Calculations on C₂InV (No. 156) (-2% uniaxial strain parallel to [0001]) with GGA-PBE yield an elastic strain energy of 2.927 meV atom⁻¹ and an applied uniaxial stress (σ > 0 for tension) of -3.408 GPa.
With MACE-MPA-0 (machine-learned potential), we obtain for Co₃NiPbSi (No. 156) (under uniaxial strain of -1.5% in the [0001] direction, other dimensions fixed) an elastic strain energy of 0.742 meV atom⁻¹ and an applied uniaxial stress (σ > 0 for tension) of -1.197 GPa.
Calculations on AlC₂Nb (No. 186) with GGA-PBE (remark: without LO-TO splitting) yield a highest phonon wavenumber at q = 0 (without LO–TO splitting) of 828 cm^-1.
Calculations on Hf₂VZr (No. 44) with PET-OMat-S (machine-learned potential) yield a heat of formation of 0.1 eV atom⁻¹.
Experimentally, YAs (Fm-3m) has a formation enthalpy of -77.4 kcal/mol, or -1.68 eV/atom (NaCl structure). With optB86b-vdW, we obtain for rock-salt YAs (Fm-3m) (remark: doubtful: it includes the strain energy of another functional's geometry) a heat of formation of -1.6 eV atom⁻¹.
Calculations on Cr₂F₆KTl (No. 225) ((001) biaxial strain, ε∥ = +3%, ε⊥ = 0) with GGA-PBEsol yield a net magnetic moment μ of 0.8 Bohr magnetons per atom.
Calculations on a 2D sheet of Y₂Te₃ (yttrium sesquitelluride) with vdW-DF-cx yield an ionization potential of 5.9 eV.
With MACE-MPA-0 (machine-learned potential), we obtain for Cu2H2OS (Pm) (+1.6% biaxial strain in the (001) plane) a lowest optical-branch frequency at the BZ center (negative for an imaginary mode) of 82.70 cm^-1.
With GGA-PBEsol, we obtain for Fe₃Ni₃Si₂ (No. 47) (ε_biax = -2% in the (100) plane) a calculated band-gap energy of 0.0 eV.
Calculations on Co₂NiSi₂Ti (No. 31) with SevenNet-l3i5 (machine-learned potential) yield a mean atomic volume of 12 Å³/atom.
With DFT-LDA, we obtain for LaO₆Sr₂Ti (No. 225) a mean atomic volume of 14 Å³/atom.
With MACE-MPA-0 (machine-learned potential), we obtain for C₂SiZr (No. 186) a mean atomic volume of 13 Å³/atom.
With PET-MAD-S 1.6 (machine-learned potential), we obtain for HfO₅W (No. 31) (ε_biax = +1% in the (010) plane) a mean atomic volume of 14 Å³/atom.
Calculations on O₅SnW (No. 6) with r²SCAN (remark: doubtful) yield an orientationally averaged effective hole mass (harmonic average) of 2.100 m_0.
With PBE0, we obtain for Li3SrInTe4 (P-43m) a calculated band-gap energy of 2.5 eV.
With MACE-MPA-0 (machine-learned potential), we obtain for CsCl-type MgPd (No. 221) an isotropic shear modulus μ (Hill approximation) of 33.87 GPa, a VRH-averaged elastic modulus E of 90.00 GPa, an elastic tensor component C11 of 109.0 GPa, an elastic tensor component C12 of 76.72 GPa and an elastic tensor component C44 of 55.38 GPa.